First-principles data

crystal; case; theory; remark; thermochemical onset at 0 K [eV]
gas-phase dissociative ionization e⁻ + InH2(hmds) → InH(hmds)⁺ + H + 2 e⁻; hmds: bis(trimethylsilyl)amido; B2GP-PLYP-D3(BJ)//ωB97X-D3(BJ); not checked against measurements; 8.74
the gas-phase dissociative ionization e⁻ + GeMe3(NEt2) → GeMe3 + NEt2⁺ (rearranged) + 2 e⁻; -; r²SCAN-D4//ωB97X-D3(BJ); not checked against measurements; 8.13
gas-phase dissociative electron attachment e⁻ + SiH3(CH2tBu) → SiH3⁻ + CH2tBu; -; PBE0-D3(BJ)//ωB97X-D3(BJ); not checked against measurements; 2.15
loss of Cl⁻ from WCl6 on gas-phase electron attachment to leave neutral WCl5; -; PBE0-D3(BJ)//ωB97X-D3(BJ); not checked against measurements; -1.34
gas-phase dissociative electron attachment e⁻ + GaMe2(OCH2CF3) → GaMe(OCH2CF3)⁻ + CH3; -; PBE0-D3(BJ)//ωB97X-D3(BJ); not checked against measurements; 1.37
the gas-phase dissociative electron attachment e⁻ + PH2(iPr) → PH(iPr)⁻ + H; -; r²SCAN-D4//ωB97X-D3(BJ); not checked against measurements; 2.37
the gas-phase dissociative ionization e⁻ + WCl4 → WCl3⁺ + Cl + 2 e⁻; -; ωB97M-V//ωB97X-D3(BJ); "not checked against measurements; a ground state's spin is unsure"; 12.11
gas-phase ion-pair process e⁻ + Fe(CO)(NO) → Fe(CO)⁺ + NO⁻ + e⁻; -; CCSD(T)//ωB97X-D3(BJ); "not checked against measurements; some of this molecule's thresholds have a large triples correction"; 9.00
the gas-phase dissociative ionization e⁻ + Zn(SiCl3)Cl → ZnCl⁺ + SiCl3 + 2 e⁻; -; ωB97M-V//ωB97X-D3(BJ); not checked against measurements; 11.99
gas-phase ion-pair formation e⁻ + TaCl(OEt) → Ta(OEt)⁺ + Cl⁻ + e⁻; -; B2GP-PLYP-D3(BJ)//ωB97X-D3(BJ); "not checked against measurements; a ground state's spin is unsure"; 8.32
gas-phase ion-pair formation e⁻ + ScHEt2 → ScEt2⁺ (rearranged) + H⁻ + e⁻; -; ωB97M-V//ωB97X-D3(BJ); not checked against measurements; 7.78
the gas-phase dissociative ionization e⁻ + MoO2Cl2(OMe2) → MoO2Cl(OMe2) + Cl⁺ + 2 e⁻; -; r²SCAN-D4//ωB97X-D3(BJ); not checked against measurements; 16.78